Computed values

Within PBEsol, zinc titanium chloride (ZnTiCl6) (space group Fm-3m) is found to have a lowest optical phonon at the zone centre (negative if imaginary) of -66.81 cm⁻¹.
Within PET-OMat-S (machine-learned potential), La2Cd6SiGe (space group Amm2) is found to have a lowest optical phonon at the zone centre (negative if imaginary) of 35.10 cm⁻¹.
molybdenum platinum germanide (MoPtGe) (space group Pnma) was studied in PBEsol, where its lowest optical phonon at the zone centre (negative if imaginary) equals 72.67 cm⁻¹.
Within PBEsol, AlBN2 (space group P3m1) (ε_biax = +1.5% in the (0001) plane, all other strains zero) is found to have a lowest optical phonon at the zone centre (negative if imaginary) of 301.5 cm⁻¹, a mean electronic relative permittivity of 4.963, a long-wavelength refractive index (mean over directions) of 2.228 and a birefringence (extraordinary less ordinary index) of -0.022.
Within PBEsol, Bi2GeIn4Te (space group I-42m) is found to have a lowest optical phonon at the zone centre (negative if imaginary) of 27.53 cm⁻¹.
rubidium titanium fluoride (Rb2TiF5) (space group P4/mmm) was studied in SevenNet-l3i5 (machine-learned potential), where its lowest optical phonon at the zone centre (negative if imaginary) equals 32.88 cm⁻¹.
FePd (iron palladium) (space group R-3m) was studied in SevenNet-l3i5 (machine-learned potential), where its lowest optical phonon at the zone centre (negative if imaginary) equals 102.6 cm⁻¹.
Sr2IrNi (space group R3m) was studied in PET-OMat-S (machine-learned potential), where its lowest optical phonon at the zone centre (negative if imaginary) equals 76.75 cm⁻¹.
Ta3Co2 (space group I4/mmm) was studied in EAM (force field), where its lowest optical phonon at the zone centre (negative if imaginary) equals 83.94 cm⁻¹.
C2H4N2S2 (space group P21/c) (at 4 GPa) was studied in rVV10, where its lowest optical phonon at the zone centre (negative if imaginary) equals 87.11 cm⁻¹.
Within PET-OMat-S (machine-learned potential), the Ru-Co-Cu-Al compound RuCoCuAl (space group P4mm) is found to have a lowest optical phonon at the zone centre (negative if imaginary) of 168.6 cm⁻¹.
yttrium tantalum oxide (YTa3O9) (space group Pnma) was studied in r²SCAN, where its lowest optical phonon at the zone centre (negative if imaginary) equals 40.77 cm⁻¹, its mean electronic relative permittivity equals 5.075 and its long-wavelength refractive index (mean over directions) equals 2.253.